First-principles data

Ba2CoO4 (Pnma); r2SCAN+U; m_e* along a: 5.8 m₀; electron effective mass along [010]: 42 m₀
monoclinic BeCaF5Na (C2/c, No. 15); DFT-r2SCAN; electron effective mass m_e* at 2° to [101]: 0.62 m₀; effective electron mass m*_e (⊥ to that direction): 0.63 m₀
orthorhombic Nd2Se5Zr (Pnma, No. 62); DFT-r2SCAN; electron effective mass along [010]: 0.44 m₀; electron effective mass along c: 0.89 m₀; m_e* along a: 0.94 m₀
tetragonal Ag2F6Sn (P4_2/mnm, No. 136); DFT-r2SCAN; electron eff. mass (ab plane): 0.52 m₀; electron effective mass along c: 0.50 m₀
C12H22O2 (P21); r2SCAN+rVV10; electron effective mass along [010]: 1.4 m₀; m_e* along a: 3.9 m₀
CsAgMoBr6 (C2); r2SCAN+U+rVV10; electron effective mass along [010]: 2.5 m₀
monoclinic Er2S3 (erbium(III) sulfide) (P2_1/m, No. 11); DFT-r2SCAN; electron effective mass along [010]: 0.40 m₀; effective mass of electrons at an angle of 2° to the normal of the ab plane: 0.91 m₀; m_e* at 2° from a: 1.9 m₀
monoclinic CH2HgN5 (P2_1/c, No. 14); r2SCAN+rVV10; electron effective mass along [010]: 0.61 m₀; CB effective mass m_e* at 16° from the a* direction: 0.73 m₀; electron effective mass at 16° from the c axis: 2.2 m₀
monoclinic Cl6CsNaOs (C2, No. 5); r2SCAN+rVV10; m_e* along a: 16 m₀
tetragonal Br3Ca2SbYb (P4/mmm, No. 123); r2SCAN+rVV10; electron eff. mass (ab plane): 0.52 m₀; electron effective mass along c: 0.28 m₀
ScOBr (Pmmn); r2SCAN+rVV10; electron effective mass along [010]: 0.80 m₀; m_e* along a: 2.2 m₀
tetragonal Bi2IO4Sm (P4/mmm, No. 123); DFT-r2SCAN; electron eff. mass (ab plane): 0.19 m₀; electron effective mass along c: 0.53 m₀
orthorhombic Sn3O4 (tritin tetroxide) (Pbam, No. 55); DFT-r2SCAN; electron effective mass along c: 0.31 m₀; electron effective mass along [010]: 0.78 m₀; m_e* along a: 1.6 m₀
monoclinic AcCoO6Sb (C2, No. 5); r2SCAN+U; CB effective mass m_e* at 16° from the a* direction: 14 m₀; electron effective mass at 16° from the c axis: 37 m₀; electron effective mass along [010]: 38 m₀
K2ReF7 (C2/c); DFT-r2SCAN; electron effective mass along [010]: 48 m₀
LaAgTe2 (P21/c); r2SCAN+rVV10; m_e* at 2° from a: 0.78 m₀; electron effective mass along [010]: 1.1 m₀; effective mass of electrons at an angle of 2° to the normal of the ab plane: 2.5 m₀
monoclinic BiCl6Cr (C2, No. 5); r2SCAN+U+rVV10; effective mass of electrons at an angle of 10° to the normal of the ab plane: 6.5 m₀; electron effective mass along [010]: 6.8 m₀; m_e* at 10° from a: 43 m₀
orthorhombic AgGd2KS4 (Cmcm, No. 63); DFT-r2SCAN; m_e* along a: 0.45 m₀; electron effective mass along [010]: 1.3 m₀; electron effective mass along c: 23 m₀
orthorhombic Ag2BaSe4Sn (I222, No. 23); r2SCAN+rVV10; m_e* along a: 0.19 m₀; electron effective mass along [010]: 0.29 m₀; electron effective mass along c: 0.46 m₀
orthorhombic AsLa3S6 (Cmc2_1, No. 36); r2SCAN+rVV10; m_e* along a: 1.3 m₀; electron effective mass along [010]: 2.6 m₀; electron effective mass along c: 2.9 m₀
monoclinic C6H5N2NaO6 (C2, No. 5); r2SCAN+rVV10; electron effective mass at 8° from the c axis: 12 m₀; CB effective mass m_e* at 8° from the a* direction: 15 m₀; electron effective mass along [010]: 34 m₀
orthorhombic LiPu2S4Tl (Cmcm, No. 63); DFT-r2SCAN; m_e* along a: 2.2 m₀; electron effective mass along c: 14 m₀
trigonal Cd2Cl9Cs3Sr (P-3m1, No. 164); r2SCAN+rVV10; electron eff. mass (ab plane): 0.35 m₀; electron effective mass along c: 0.54 m₀
PbAs2O4 (P21/c); DFT-r2SCAN; electron effective mass along [010]: 0.65 m₀; m_e* at 17° from a: 0.85 m₀; effective mass of electrons at an angle of 17° to the normal of the ab plane: 2.1 m₀
tetragonal CaK2S4Sn (I-42m, No. 121); r2SCAN+rVV10; electron eff. mass (ab plane): 0.56 m₀; electron effective mass along c: 0.46 m₀
monoclinic AcO8RbW2 (C2/m, No. 12); DFT-r2SCAN; out-of-plane (⊥ ab) electron effective mass m*: 5.9 m₀; m_e* along a: 10 m₀; electron effective mass along [010]: 11 m₀
monoclinic Mn2Na2Se4V (C2/m, No. 12); DFT-r2SCAN; m_e* along a: 2.4 m₀; electron effective mass along [010]: 4.3 m₀; out-of-plane (⊥ ab) electron effective mass m*: 37 m₀
NH4SbF6 (C2/c); r2SCAN+rVV10; effective mass of electrons at an angle of 16° to the normal of the ab plane: 0.81 m₀; electron effective mass along [010]: 0.82 m₀; m_e* at 16° from a: 0.83 m₀
monoclinic P6Sr3UY2 (C2/m, No. 12); r2SCAN+rVV10; electron effective mass along [010]: 7.8 m₀; m_e* at 5° from a: 10 m₀; effective mass of electrons at an angle of 5° to the normal of the ab plane: 12 m₀
KGaI2 (Cm); r2SCAN+rVV10; electron effective mass along [010]: 0.26 m₀; m_e* along a: 0.27 m₀; out-of-plane (⊥ ab) electron effective mass m*: 1.1 m₀
monoclinic B4Cs2GeS9 (C2, No. 5); r2SCAN+rVV10; CB effective mass m_e* at 9° from the a* direction: 0.66 m₀; electron effective mass along [010]: 1.1 m₀; electron effective mass at 9° from the c axis: 5.8 m₀
orthorhombic AgF4Fe (Pmna, No. 53); r2SCAN+U; m_e* along a: 23 m₀